First-principles data

The recoil ejection of F from the surface of H-terminated Si(100)-(2×1) (one H per dimer atom) after addition of 3.4 HF per nm² (F recoil perpendicular to and away from the surface, outermost site, 1 F–Si surface bond, cell area 1.18 nm², 0 K) was studied in HSE06 on r²SCAN geometries (remark: the same calculation in r2SCAN missed its lab check on differences between elements' cohesive energies), where its ΔE for removal of neutral F to infinity (all atoms frozen) equals 6.60 eV.